First-principles data

- low-density a-InGaZnO4 model with ρ = 5.24 g·cm⁻³, Zn atom (bonded to 3 O; to 4 O without the defect; 3.86 Å from the defect) at interstitial H (charge -1; as a hydroxyl; nearest metals Ga at 2.4 Å, Zn at 2.5 Å, Zn at 2.5 Å, In at 2.6 Å and In at 3.1 Å): DFT (r2SCAN) (remark: such values missed their lab check; a learned potential made the glass; metals trap two of the electrons, and in HSE06 such forms are almost never as stable as charge +1; includes a lasting rearrangement of the glass) C_Q(⁶⁷Zn) -15.2 MHz, quadrupolar asymmetry parameter ηQ 0.54